Calculations on an O atom (bonded to 1 Si at 1.61 Å and 1 Ti at 1.88 Å with an angle of 140°; bonded to the added Ti; 0.2 Å into the amorphous SiO2 from the interface) at Ti on Hf's site (charge -1; spin moment 1 μB; at the interface) in a stack of all-amorphous HfO2-on-SiO2 stack with HSE (remark: one small model of the interface; includes a wider rearrangement of the stack) yield an intrinsic-atomic-orbital (IAO) charge of O (ground state) of -0.90 e. Calculations on an O atom (bonded to 2 Si at 1.60 to 1.61 Å with an angle of 129°; 5.3 Å into the amorphous SiO2 from the interface) in a stack of SiO2 on (001) silicon with HSE (remark: one small model of the interface) yield an intrinsic-atomic-orbital (IAO) charge of O (ground state) of -0.93 e.